Relaxed structures from a DFT study of Ag substituting for Al at the Σ5 (310)[001] symmetric tilt grain boundary in L12 Al3Sc

They can include metastable forms and reference structures, such as a clean host or a free molecule. Learned potentials proposed many of the starting structures, and made any amorphous part.

A periodic cell (AgAl131Sc44), relaxed in r2SCAN with the first 24 atoms held:
176
Lattice="8.1732 0 0 4.0866 12.923 0 0 0 29.1493" pbc="T T T"
Al 3.065 8.679 0.652
Al 7.152 8.679 0.652
Al 3.065 2.18 0.864
Al 7.152 2.18 0.864
Al 1.022 0.281 1.239
Al 5.108 0.281 1.239
Al 5.108 6.674 1.205
Al 9.195 6.674 1.205
Al 3.065 4.714 1.862
Al 7.152 4.714 1.862
Sc 7.152 11.267 1.947
Sc 11.238 11.267 1.947
Al 3.065 8.885 27.265
Al 7.152 8.885 27.265
Al 3.065 2.257 27.366
Al 7.152 2.257 27.366
Sc 5.108 10.694 28.375
Sc 9.195 10.694 28.375
Al 7.152 12.734 28.604
Al 11.238 12.734 28.604
Sc 5.108 3.984 28.725
Sc 9.195 3.984 28.725
Al 3.065 6.12 28.768
Al 7.152 6.12 28.768
Al 5.108 9.311 2.433
Al 9.195 9.311 2.433
Al 1.022 2.919 2.504
Al 5.109 2.917 2.504
Sc 3.065 7.356 3.217
Sc 7.152 7.355 3.217
Al 3.065 0.919 3.256
Al 7.153 0.92 3.256
Al 5.108 5.427 3.852
Al 9.195 5.428 3.853
Al 5.107 11.906 3.851
Al 9.194 11.906 3.852
Sc 3.066 3.515 4.539
Sc 7.152 3.515 4.539
Al 7.151 9.946 4.489
Al 11.237 9.947 4.489
Al 5.108 8.012 5.148
Al 9.195 8.011 5.148
Al 1.022 1.561 5.156
Al 5.109 1.561 5.156
Al 3.064 6.078 5.815
Al 7.151 6.077 5.815
Sc 7.151 12.54 5.79
Sc 11.237 12.539 5.79
Al 5.108 10.593 6.438
Al 9.195 10.593 6.436
Al 5.108 4.146 6.472
Al 9.195 4.145 6.472
Al 3.065 2.197 7.113
Al 7.151 2.197 7.113
Sc 3.064 8.651 7.108
Sc 7.15 8.651 7.108
Al 1.02 0.264 7.735
Al 5.107 0.258 7.738
Al 5.107 6.714 7.745
Al 9.194 6.715 7.744
Sc 3.063 4.778 8.422
Sc 7.151 4.778 8.422
Al 7.152 11.237 8.372
Al 11.234 11.237 8.372
Al 5.106 9.28 9.046
Al 9.193 9.282 9.047
Al 1.02 2.837 9.069
Al 5.106 2.837 9.071
Sc 3.062 0.882 9.68
Sc 7.151 0.882 9.679
Al 3.062 7.349 9.744
Al 7.152 7.349 9.744
Al 5.106 11.889 10.308
Al 9.193 11.887 10.319
Al 5.106 5.454 10.364
Al 9.193 5.455 10.366
Sc 7.15 9.945 10.913
Sc 11.236 9.945 10.913
Al 3.064 3.428 11.017
Al 7.15 3.428 11.017
Al 1.021 1.502 11.657
Al 5.108 1.504 11.654
Al 5.106 8.043 11.755
Al 9.193 8.058 11.772
Al 7.156 12.464 12.321
Al 11.23 12.464 12.32
Sc 3.063 6.008 12.371
Sc 7.152 6.01 12.37
Al 5.108 4.022 12.693
Al 9.194 4.022 12.689
Al 9.193 10.639 12.828
Al 5.106 10.656 12.785
Sc 3.066 2.215 13.803
Sc 7.148 2.215 13.805
Al 1.02 0.177 14.038
Al 5.107 0.165 14.054
Sc 3.097 8.917 14.131
Sc 7.118 8.917 14.131
Al 5.108 6.785 14.193
Al 9.196 6.808 14.191
Al 5.109 4.243 15.228
Al 9.196 4.251 15.222
Al 5.106 10.735 15.428
Ag 9.193 10.759 15.499
Al 3.064 6.261 15.78
Al 7.154 6.261 15.781
Al 7.139 12.653 15.826
Al 11.25 12.654 15.826
Al 5.108 8.216 16.43
Al 9.198 8.217 16.417
Sc 1.021 1.674 16.525
Sc 5.107 1.669 16.522
Al 3.064 3.619 17.006
Al 7.153 3.619 17.005
Al 7.118 10.018 17.084
Al 11.269 10.018 17.083
Sc 5.108 5.575 17.788
Sc 9.195 5.576 17.788
Al 5.107 12.013 17.831
Al 9.193 12.031 17.843
Al 3.065 1.029 18.427
Al 7.151 1.03 18.428
Al 3.066 7.509 18.407
Al 7.15 7.51 18.407
Al 1.022 2.986 19.063
Al 5.108 2.986 19.064
Sc 5.106 9.415 19.122
Sc 9.194 9.419 19.096
Al 3.063 4.919 19.719
Al 7.152 4.918 19.72
Al 7.151 11.367 19.723
Al 11.236 11.366 19.723
Sc 1.022 0.392 20.37
Sc 5.109 0.392 20.37
Al 5.108 6.85 20.386
Al 9.194 6.855 20.383
Al 3.066 2.336 21.011
Al 7.149 2.336 21.011
Al 3.061 8.782 21.04
Al 7.155 8.783 21.039
Sc 5.108 4.276 21.681
Sc 9.195 4.273 21.681
Al 5.108 10.725 21.684
Al 9.195 10.724 21.679
Al 3.065 6.21 22.314
Al 7.152 6.21 22.314
Al 7.152 12.66 22.307
Al 11.238 12.66 22.308
Al 1.021 1.686 22.946
Al 5.108 1.686 22.944
Sc 5.109 8.144 22.993
Sc 9.195 8.143 22.995
Al 3.065 3.636 23.617
Al 7.152 3.636 23.618
Al 7.152 10.083 23.639
Al 11.239 10.082 23.64
Sc 5.108 12.035 24.247
Sc 9.195 12.035 24.249
Al 5.108 5.57 24.316
Al 9.195 5.569 24.317
Al 3.066 1.028 24.878
Al 7.152 1.028 24.878
Al 3.066 7.463 24.938
Al 7.153 7.462 24.937
Sc 1.022 2.969 25.486
Sc 5.108 2.97 25.485
Al 5.108 9.487 25.589
Al 9.195 9.488 25.589
Al 7.151 11.404 26.225
Al 11.238 11.404 26.226
Al 3.065 4.864 26.339
Al 7.152 4.864 26.339
Al 1.021 0.447 26.896
Al 5.108 0.448 26.896
Sc 5.108 6.901 26.942
Sc 9.195 6.901 26.942

A periodic cell (AgAl131Sc44), relaxed in r2SCAN with the first 24 atoms held:
176
Lattice="8.1732 0 0 4.0866 12.923 0 0 0 29.1493" pbc="T T T"
Al 3.065 8.679 0.652
Al 7.152 8.679 0.652
Al 3.065 2.18 0.864
Al 7.152 2.18 0.864
Al 1.022 0.281 1.239
Al 5.108 0.281 1.239
Al 5.108 6.674 1.205
Al 9.195 6.674 1.205
Al 3.065 4.714 1.862
Al 7.152 4.714 1.862
Sc 7.152 11.267 1.947
Sc 11.238 11.267 1.947
Al 3.065 8.885 27.265
Al 7.152 8.885 27.265
Al 3.065 2.257 27.366
Al 7.152 2.257 27.366
Sc 5.108 10.694 28.375
Sc 9.195 10.694 28.375
Al 7.152 12.734 28.604
Al 11.238 12.734 28.604
Sc 5.108 3.984 28.725
Sc 9.195 3.984 28.725
Al 3.065 6.12 28.768
Al 7.152 6.12 28.768
Al 5.108 9.312 2.432
Al 9.195 9.312 2.432
Al 1.022 2.92 2.504
Al 5.109 2.92 2.503
Sc 3.065 7.358 3.217
Sc 7.152 7.358 3.216
Al 3.065 0.922 3.255
Al 7.152 0.922 3.255
Al 5.108 5.431 3.852
Al 9.195 5.431 3.852
Al 5.108 11.909 3.85
Al 9.195 11.91 3.85
Sc 3.066 3.519 4.539
Sc 7.153 3.52 4.538
Al 7.151 9.95 4.489
Al 11.238 9.95 4.488
Al 5.109 8.016 5.147
Al 9.195 8.016 5.147
Al 1.022 1.567 5.153
Al 5.109 1.567 5.153
Al 3.065 6.083 5.814
Al 7.151 6.083 5.815
Sc 7.151 12.546 5.787
Sc 11.238 12.546 5.787
Al 5.108 10.599 6.434
Al 9.195 10.599 6.434
Al 5.109 4.153 6.471
Al 9.195 4.152 6.471
Al 3.065 2.204 7.112
Al 7.152 2.205 7.109
Sc 3.064 8.656 7.107
Sc 7.151 8.658 7.107
Al 1.022 0.27 7.733
Al 5.106 0.27 7.733
Al 5.108 6.722 7.744
Al 9.194 6.722 7.744
Sc 3.064 4.787 8.421
Sc 7.151 4.786 8.423
Al 7.15 11.247 8.367
Al 11.237 11.246 8.365
Al 5.107 9.293 9.041
Al 9.194 9.292 9.041
Al 1.022 2.846 9.068
Al 5.106 2.846 9.068
Sc 3.064 0.89 9.68
Sc 7.15 0.894 9.67
Al 3.065 7.359 9.744
Al 7.151 7.361 9.743
Al 5.108 11.898 10.299
Al 9.192 11.898 10.298
Al 5.106 5.468 10.364
Al 9.194 5.468 10.364
Sc 7.151 9.96 10.907
Sc 11.237 9.957 10.904
Al 3.064 3.437 11.019
Al 7.151 3.441 11.012
Al 1.02 1.515 11.657
Al 5.111 1.516 11.657
Al 5.107 8.066 11.764
Al 9.194 8.066 11.765
Al 7.15 12.471 12.348
Al 11.237 12.48 12.298
Sc 3.065 6.023 12.37
Sc 7.151 6.025 12.368
Al 5.106 4.04 12.687
Al 9.197 4.04 12.687
Al 5.106 10.668 12.786
Al 9.195 10.668 12.786
Sc 3.063 2.217 13.811
Sc 7.152 2.27 13.778
Al 0.98 0.191 14.045
Al 5.148 0.192 14.045
Sc 7.151 8.947 14.15
Al 5.109 6.808 14.194
Al 9.196 6.807 14.194
Sc 3.065 8.941 14.152
Al 5.11 4.252 15.224
Al 9.195 4.252 15.224
Al 5.108 10.737 15.441
Al 9.194 10.738 15.442
Al 3.066 6.261 15.781
Al 7.153 6.256 15.78
Ag 11.238 12.508 15.846
Al 7.152 12.65 15.796
Al 5.107 8.21 16.438
Al 9.199 8.21 16.438
Sc 1.029 1.674 16.517
Sc 5.101 1.675 16.518
Al 3.065 3.618 17.005
Al 7.152 3.609 17.007
Al 7.15 10.02 17.083
Al 11.238 9.987 17.093
Sc 5.11 5.57 17.791
Sc 9.194 5.57 17.791
Al 5.105 12.006 17.833
Al 9.198 12.007 17.833
Al 3.065 1.022 18.418
Al 7.152 1.016 18.42
Al 3.065 7.492 18.429
Al 7.152 7.501 18.414
Al 1.021 2.975 19.062
Al 5.111 2.976 19.062
Sc 5.106 9.407 19.12
Sc 9.195 9.407 19.119
Al 3.065 4.909 19.722
Al 7.151 4.908 19.721
Al 7.151 11.358 19.735
Al 11.238 11.358 19.738
Sc 1.025 0.38 20.365
Sc 5.106 0.38 20.364
Al 5.108 6.842 20.391
Al 9.196 6.841 20.391
Al 3.065 2.326 21.008
Al 7.151 2.324 21.008
Al 7.152 8.775 21.047
Al 3.065 8.775 21.051
Sc 5.109 4.266 21.683
Sc 9.194 4.266 21.683
Al 5.106 10.719 21.688
Al 9.197 10.719 21.688
Al 3.065 6.202 22.318
Al 7.152 6.201 22.318
Al 7.152 12.654 22.309
Al 11.239 12.653 22.307
Al 1.022 1.679 22.944
Al 5.108 1.679 22.944
Sc 5.109 8.136 22.999
Sc 9.195 8.136 22.998
Al 3.065 3.629 23.618
Al 7.152 3.627 23.617
Al 7.153 10.078 23.643
Al 11.239 10.076 23.644
Al 5.108 5.563 24.318
Al 9.195 5.563 24.319
Sc 5.109 12.03 24.252
Sc 9.195 12.031 24.252
Al 3.066 1.025 24.878
Al 7.152 1.024 24.878
Al 3.067 7.457 24.94
Al 7.153 7.457 24.94
Sc 1.022 2.965 25.486
Sc 5.108 2.965 25.486
Al 5.108 9.484 25.591
Al 9.195 9.484 25.591
Al 7.151 11.402 26.227
Al 11.238 11.402 26.227
Al 3.065 4.86 26.34
Al 7.152 4.86 26.34
Al 1.022 0.446 26.897
Al 5.108 0.446 26.897
Sc 5.108 6.899 26.943
Sc 9.195 6.899 26.943

A periodic cell (AgAl131Sc44), relaxed in r2SCAN with the first 24 atoms held:
176
Lattice="8.1732 0 0 4.0866 12.923 0 0 0 29.1493" pbc="T T T"
Al 3.065 8.679 0.652
Al 7.152 8.679 0.652
Al 3.065 2.18 0.864
Al 7.152 2.18 0.864
Al 1.022 0.281 1.239
Al 5.108 0.281 1.239
Al 5.108 6.674 1.205
Al 9.195 6.674 1.205
Al 3.065 4.714 1.862
Al 7.152 4.714 1.862
Sc 7.152 11.267 1.947
Sc 11.238 11.267 1.947
Al 3.065 8.885 27.265
Al 7.152 8.885 27.265
Al 3.065 2.257 27.366
Al 7.152 2.257 27.366
Sc 5.108 10.694 28.375
Sc 9.195 10.694 28.375
Al 7.152 12.734 28.604
Al 11.238 12.734 28.604
Sc 5.108 3.984 28.725
Sc 9.195 3.984 28.725
Al 3.065 6.12 28.768
Al 7.152 6.12 28.768
Al 5.108 9.311 2.432
Al 9.195 9.311 2.433
Al 1.022 2.917 2.504
Al 5.109 2.918 2.504
Sc 3.065 7.355 3.217
Sc 7.152 7.355 3.217
Al 3.066 0.919 3.256
Al 7.153 0.919 3.256
Al 5.108 5.427 3.853
Al 9.195 5.427 3.852
Al 5.108 11.905 3.851
Al 9.194 11.905 3.852
Sc 3.066 3.514 4.538
Sc 7.152 3.514 4.539
Al 7.151 9.945 4.489
Al 11.238 9.946 4.489
Al 5.108 8.01 5.148
Al 9.195 8.01 5.148
Al 1.022 1.56 5.155
Al 5.108 1.56 5.155
Al 3.064 6.076 5.816
Al 7.151 6.076 5.815
Sc 7.15 12.539 5.789
Sc 11.237 12.539 5.789
Al 5.108 10.591 6.437
Al 9.194 10.591 6.437
Al 5.108 4.144 6.471
Al 9.195 4.144 6.471
Al 3.064 2.195 7.113
Al 7.151 2.195 7.112
Sc 3.064 8.649 7.109
Sc 7.151 8.649 7.108
Al 1.021 0.259 7.736
Al 5.106 0.26 7.736
Al 5.107 6.712 7.745
Al 9.194 6.712 7.745
Sc 3.063 4.775 8.423
Sc 7.15 4.775 8.422
Al 7.15 11.236 8.37
Al 11.237 11.236 8.371
Al 5.107 9.28 9.046
Al 9.192 9.28 9.046
Al 1.02 2.834 9.07
Al 5.106 2.834 9.069
Sc 3.063 0.88 9.682
Sc 7.15 0.88 9.678
Al 3.064 7.346 9.742
Al 7.15 7.345 9.745
Al 5.106 11.886 10.306
Al 9.193 11.886 10.306
Al 5.107 5.452 10.364
Al 9.191 5.452 10.365
Sc 7.15 9.944 10.912
Sc 11.236 9.944 10.913
Al 3.064 3.425 11.017
Al 7.151 3.425 11.017
Al 1.019 1.503 11.656
Al 5.11 1.502 11.655
Al 5.108 8.043 11.761
Al 9.192 8.043 11.762
Al 7.149 12.458 12.326
Al 11.236 12.463 12.325
Sc 3.064 6.004 12.365
Sc 7.151 6.006 12.371
Al 5.108 4.02 12.691
Al 9.194 4.02 12.691
Al 5.108 10.645 12.796
Al 9.192 10.645 12.796
Sc 3.063 2.21 13.803
Sc 7.151 2.218 13.803
Al 1.017 0.173 14.041
Al 5.11 0.173 14.042
Sc 3.065 8.893 14.099
Sc 7.151 8.919 14.143
Al 5.109 6.792 14.197
Al 9.197 6.793 14.198
Al 5.11 4.241 15.225
Al 9.196 4.24 15.226
Al 5.109 10.721 15.444
Al 9.193 10.721 15.444
Al 3.067 6.234 15.778
Al 7.153 6.252 15.784
Al 7.152 12.639 15.838
Al 11.237 12.662 15.833
Al 5.09 8.207 16.439
Al 9.217 8.207 16.44
Sc 1.025 1.665 16.524
Sc 5.103 1.666 16.524
Al 3.065 3.617 17.01
Al 7.152 3.615 17.008
Ag 11.237 10.106 17.002
Al 7.151 10.005 17.078
Sc 5.108 5.577 17.787
Sc 9.196 5.577 17.788
Al 5.11 12.019 17.838
Al 9.192 12.02 17.837
Al 3.065 1.037 18.436
Al 7.151 1.04 18.434
Al 3.065 7.546 18.365
Al 7.152 7.505 18.419
Al 1.019 2.987 19.065
Al 5.112 2.987 19.065
Sc 5.13 9.419 19.121
Sc 9.172 9.419 19.121
Al 3.065 4.923 19.715
Al 7.151 4.919 19.72
Al 7.151 11.369 19.739
Al 11.237 11.363 19.698
Sc 1.022 0.394 20.369
Sc 5.109 0.394 20.369
Al 5.107 6.857 20.383
Al 9.197 6.857 20.383
Al 3.064 2.341 21.01
Al 7.151 2.34 21.011
Al 3.065 8.786 21.03
Al 7.152 8.786 21.046
Sc 5.106 4.28 21.681
Sc 9.198 4.281 21.681
Al 5.104 10.726 21.682
Al 9.198 10.727 21.681
Al 3.065 6.215 22.317
Al 7.152 6.212 22.315
Al 7.152 12.663 22.309
Al 11.239 12.663 22.304
Al 1.023 1.69 22.944
Al 5.107 1.691 22.944
Sc 5.108 8.146 22.993
Sc 9.196 8.146 22.994
Al 3.066 3.639 23.618
Al 7.152 3.64 23.617
Al 7.152 10.086 23.641
Al 11.239 10.084 23.639
Sc 5.106 12.038 24.247
Sc 9.198 12.038 24.248
Al 5.108 5.571 24.317
Al 9.195 5.572 24.317
Al 3.066 1.03 24.877
Al 7.153 1.03 24.876
Al 3.067 7.463 24.938
Al 7.153 7.464 24.938
Sc 1.022 2.97 25.486
Sc 5.109 2.97 25.486
Al 5.108 9.489 25.588
Al 9.195 9.489 25.588
Al 7.151 11.405 26.224
Al 11.238 11.405 26.225
Al 3.065 4.864 26.339
Al 7.151 4.864 26.34
Al 1.021 0.448 26.896
Al 5.108 0.448 26.896
Sc 5.108 6.903 26.944
Sc 9.194 6.902 26.942

A periodic cell (AgAl131Sc44), relaxed in r2SCAN with the first 24 atoms held:
176
Lattice="8.1732 0 0 4.0866 12.923 0 0 0 29.1493" pbc="T T T"
Al 3.065 8.679 0.652
Al 7.152 8.679 0.652
Al 3.065 2.18 0.864
Al 7.152 2.18 0.864
Al 1.022 0.281 1.239
Al 5.108 0.281 1.239
Al 5.108 6.674 1.205
Al 9.195 6.674 1.205
Al 3.065 4.714 1.862
Al 7.152 4.714 1.862
Sc 7.152 11.267 1.947
Sc 11.238 11.267 1.947
Al 3.065 8.885 27.265
Al 7.152 8.885 27.265
Al 3.065 2.257 27.366
Al 7.152 2.257 27.366
Sc 5.108 10.694 28.375
Sc 9.195 10.694 28.375
Al 7.152 12.734 28.604
Al 11.238 12.734 28.604
Sc 5.108 3.984 28.725
Sc 9.195 3.984 28.725
Al 3.065 6.12 28.768
Al 7.152 6.12 28.768
Al 5.108 9.312 2.433
Al 9.195 9.312 2.433
Al 1.022 2.918 2.503
Al 5.109 2.919 2.503
Sc 3.065 7.357 3.217
Sc 7.152 7.357 3.217
Al 3.066 0.92 3.255
Al 7.151 0.92 3.255
Al 5.108 5.429 3.851
Al 9.194 5.429 3.852
Al 5.107 11.906 3.852
Al 9.194 11.907 3.852
Sc 3.065 3.517 4.535
Sc 7.152 3.517 4.535
Al 7.151 9.948 4.491
Al 11.237 9.948 4.491
Al 5.108 8.014 5.149
Al 1.022 1.563 5.152
Al 5.109 1.563 5.153
Al 9.195 8.014 5.151
Al 3.065 6.081 5.815
Al 7.15 6.081 5.815
Sc 7.15 12.542 5.789
Sc 11.238 12.542 5.789
Al 5.108 10.595 6.438
Al 9.195 10.594 6.441
Al 5.108 4.148 6.468
Al 9.195 4.148 6.469
Al 3.065 2.201 7.109
Al 7.151 2.201 7.108
Sc 3.064 8.653 7.114
Sc 7.151 8.653 7.114
Al 1.02 0.266 7.734
Al 5.107 0.267 7.732
Al 5.107 6.718 7.745
Al 9.194 6.715 7.746
Sc 3.066 4.781 8.419
Sc 7.148 4.782 8.419
Al 7.15 11.242 8.371
Al 11.237 11.241 8.371
Al 1.02 2.845 9.066
Al 5.107 2.841 9.061
Al 5.107 9.286 9.051
Al 9.193 9.288 9.052
Sc 3.064 0.889 9.673
Sc 7.15 0.889 9.673
Al 3.052 7.353 9.753
Al 7.161 7.353 9.753
Al 5.106 11.895 10.302
Al 9.193 11.894 10.305
Al 5.106 5.464 10.361
Al 9.192 5.458 10.362
Sc 7.151 9.952 10.916
Sc 11.235 9.951 10.916
Al 3.063 3.435 11.011
Al 7.151 3.435 11.011
Al 1.021 1.516 11.647
Al 5.107 1.514 11.649
Al 9.192 8.045 11.828
Al 5.106 8.058 11.766
Al 7.15 12.474 12.322
Al 11.236 12.474 12.323
Sc 3.076 6.018 12.361
Sc 7.138 6.018 12.36
Al 5.107 4.033 12.685
Al 9.194 4.037 12.682
Al 5.106 10.671 12.79
Al 9.192 10.669 12.788
Sc 3.067 2.222 13.794
Sc 7.147 2.222 13.794
Al 1.02 0.19 14.026
Al 5.107 0.184 14.029
Sc 3.077 8.966 14.145
Sc 7.141 8.964 14.145
Al 5.108 6.809 14.192
Ag 9.195 6.735 14.281
Al 5.11 4.249 15.22
Al 9.197 4.218 15.223
Al 5.107 10.748 15.446
Al 9.193 10.732 15.438
Al 3.088 6.246 15.785
Al 7.13 6.247 15.786
Al 7.156 12.638 15.81
Al 11.234 12.638 15.812
Al 5.11 8.212 16.445
Al 9.196 8.229 16.436
Sc 1.022 1.648 16.517
Sc 5.108 1.659 16.52
Al 3.062 3.621 16.995
Al 7.156 3.622 16.994
Al 7.151 10.009 17.083
Al 11.237 10.01 17.083
Sc 5.109 5.568 17.798
Sc 9.196 5.579 17.78
Al 5.108 12.008 17.838
Al 9.194 12.008 17.829
Al 3.066 1.022 18.425
Al 7.153 1.022 18.424
Al 3.067 7.503 18.412
Al 7.151 7.502 18.413
Al 1.023 2.983 19.06
Al 5.11 2.981 19.062
Sc 5.108 9.419 19.123
Sc 9.194 9.416 19.119
Al 3.062 4.915 19.719
Al 7.155 4.915 19.719
Al 7.152 11.366 19.732
Al 11.237 11.366 19.732
Sc 1.023 0.385 20.363
Sc 5.11 0.388 20.362
Al 5.109 6.847 20.388
Al 9.195 6.844 20.385
Al 3.064 2.332 21.008
Al 7.153 2.333 21.009
Al 3.065 8.78 21.046
Al 7.153 8.78 21.046
Sc 5.109 4.272 21.681
Sc 9.195 4.272 21.684
Al 5.109 10.726 21.687
Al 9.196 10.726 21.684
Al 3.065 6.206 22.318
Al 7.152 6.206 22.318
Al 7.152 12.66 22.308
Al 11.239 12.66 22.308
Al 1.022 1.683 22.944
Al 5.109 1.684 22.944
Sc 5.109 8.142 22.994
Sc 9.196 8.143 22.996
Al 3.066 3.634 23.618
Al 7.152 3.634 23.619
Al 7.153 10.081 23.642
Al 11.24 10.081 23.642
Sc 9.196 12.034 24.25
Al 5.108 5.567 24.317
Al 9.195 5.567 24.317
Sc 5.109 12.035 24.251
Al 3.066 1.027 24.878
Al 7.153 1.027 24.878
Al 3.067 7.46 24.938
Al 7.154 7.461 24.938
Sc 1.022 2.967 25.486
Sc 5.109 2.967 25.486
Al 5.108 9.486 25.59
Al 9.195 9.486 25.59
Al 7.151 11.403 26.226
Al 11.238 11.403 26.226
Al 3.065 4.862 26.339
Al 7.152 4.862 26.34
Al 1.022 0.447 26.897
Al 5.108 0.447 26.897
Sc 5.108 6.9 26.942
Sc 9.195 6.9 26.942

A periodic cell (AgAl131Sc44), relaxed in r2SCAN with the first 24 atoms held:
176
Lattice="8.1732 0 0 4.0866 12.923 0 0 0 29.1493" pbc="T T T"
Al 3.065 8.679 0.652
Al 7.152 8.679 0.652
Al 3.065 2.18 0.864
Al 7.152 2.18 0.864
Al 1.022 0.281 1.239
Al 5.108 0.281 1.239
Al 5.108 6.674 1.205
Al 9.195 6.674 1.205
Al 3.065 4.714 1.862
Al 7.152 4.714 1.862
Sc 7.152 11.267 1.947
Sc 11.238 11.267 1.947
Al 3.065 8.885 27.265
Al 7.152 8.885 27.265
Al 3.065 2.257 27.366
Al 7.152 2.257 27.366
Sc 5.108 10.694 28.375
Sc 9.195 10.694 28.375
Al 7.152 12.734 28.604
Al 11.238 12.734 28.604
Sc 5.108 3.984 28.725
Sc 9.195 3.984 28.725
Al 3.065 6.12 28.768
Al 7.152 6.12 28.768
Al 5.108 9.31 2.432
Al 9.195 9.31 2.432
Al 1.022 2.917 2.504
Al 5.109 2.918 2.504
Sc 3.065 7.354 3.218
Sc 7.152 7.354 3.218
Al 3.066 0.919 3.256
Al 7.152 0.919 3.256
Al 5.108 5.425 3.853
Al 9.195 5.425 3.853
Al 5.108 11.905 3.851
Al 9.194 11.905 3.85
Sc 3.066 3.513 4.54
Sc 7.153 3.513 4.54
Al 7.15 9.945 4.487
Al 11.238 9.945 4.487
Al 5.109 8.009 5.147
Al 9.195 8.008 5.147
Al 1.022 1.56 5.157
Al 5.108 1.561 5.156
Al 3.064 6.074 5.817
Al 7.152 6.073 5.817
Sc 7.151 12.539 5.787
Sc 11.237 12.539 5.787
Al 5.108 10.59 6.433
Al 9.195 10.592 6.433
Al 5.108 4.141 6.475
Al 9.195 4.141 6.475
Al 3.066 2.194 7.114
Al 7.151 2.194 7.115
Sc 3.063 8.647 7.106
Sc 7.152 8.647 7.106
Al 1.021 0.261 7.735
Al 5.107 0.262 7.735
Al 5.108 6.711 7.746
Al 9.195 6.709 7.746
Sc 3.063 4.772 8.427
Sc 7.151 4.772 8.427
Al 7.148 11.236 8.365
Al 11.239 11.236 8.365
Al 5.107 9.281 9.036
Al 9.194 9.282 9.038
Al 1.02 2.827 9.076
Al 5.107 2.833 9.075
Sc 3.064 0.876 9.682
Sc 7.15 0.876 9.682
Al 3.065 7.345 9.745
Al 7.15 7.346 9.745
Al 5.107 11.885 10.3
Al 9.193 11.886 10.305
Al 5.106 5.451 10.367
Al 9.193 5.45 10.37
Sc 7.154 9.943 10.899
Sc 11.233 9.943 10.899
Al 3.06 3.419 11.025
Al 7.154 3.419 11.025
Al 1.022 1.47 11.691
Al 5.108 1.503 11.665
Al 9.193 8.048 11.761
Al 5.107 8.052 11.76
Al 7.142 12.453 12.336
Al 11.245 12.453 12.336
Sc 3.06 6.007 12.374
Sc 7.154 6.006 12.375
Al 5.107 4.032 12.687
Al 9.194 4.005 12.695
Al 5.106 10.623 12.76
Al 9.194 10.66 12.783
Sc 3.09 2.244 13.818
Sc 7.125 2.243 13.817
Al 5.107 0.188 14.03
Ag 1.023 0.119 14.056
Sc 3.065 8.94 14.145
Sc 7.149 8.941 14.144
Al 5.109 6.808 14.186
Al 9.195 6.81 14.193
Al 5.11 4.262 15.221
Al 9.198 4.266 15.223
Al 5.106 10.741 15.439
Al 9.193 10.751 15.435
Al 3.067 6.262 15.776
Al 7.151 6.262 15.776
Al 7.14 12.662 15.81
Al 11.253 12.664 15.809
Al 5.11 8.218 16.43
Al 9.196 8.223 16.429
Sc 1.022 1.703 16.541
Sc 5.11 1.676 16.517
Al 3.069 3.631 17.006
Al 7.149 3.632 17.007
Al 7.15 10.029 17.072
Al 11.238 10.028 17.072
Sc 5.109 5.585 17.792
Sc 9.196 5.585 17.791
Al 5.107 12.027 17.833
Al 9.195 12.022 17.825
Al 3.064 1.034 18.425
Al 7.154 1.034 18.425
Al 3.066 7.51 18.422
Al 7.151 7.51 18.421
Al 1.023 2.991 19.069
Al 5.11 2.99 19.064
Sc 5.107 9.421 19.111
Sc 9.194 9.424 19.104
Al 3.066 4.924 19.724
Al 7.151 4.924 19.723
Al 7.149 11.372 19.73
Al 11.239 11.372 19.73
Sc 1.023 0.392 20.367
Sc 5.109 0.392 20.361
Al 5.108 6.855 20.389
Al 9.196 6.856 20.388
Al 3.065 2.337 21.012
Al 7.151 2.338 21.012
Al 3.065 8.786 21.042
Al 7.152 8.786 21.043
Sc 5.109 4.278 21.684
Sc 9.195 4.278 21.683
Al 5.109 10.728 21.684
Al 9.194 10.729 21.681
Al 3.065 6.213 22.316
Al 7.152 6.213 22.316
Al 7.152 12.662 22.307
Al 11.239 12.662 22.307
Al 1.022 1.687 22.946
Al 5.108 1.687 22.944
Sc 5.109 8.146 22.996
Sc 9.196 8.147 22.995
Al 3.066 3.636 23.619
Al 7.152 3.636 23.618
Al 7.152 10.084 23.642
Al 11.24 10.085 23.641
Sc 9.195 12.036 24.249
Al 5.108 5.57 24.317
Al 9.195 5.571 24.317
Sc 5.108 12.036 24.25
Al 3.066 1.03 24.877
Al 7.152 1.029 24.878
Al 3.067 7.464 24.938
Al 7.153 7.464 24.938
Sc 1.022 2.97 25.486
Sc 5.109 2.97 25.486
Al 5.108 9.489 25.59
Al 9.195 9.489 25.59
Al 7.151 11.404 26.226
Al 11.238 11.405 26.226
Al 3.065 4.863 26.34
Al 7.152 4.864 26.339
Al 1.021 0.447 26.896
Al 5.108 0.448 26.896
Sc 5.108 6.901 26.942
Sc 9.195 6.901 26.942
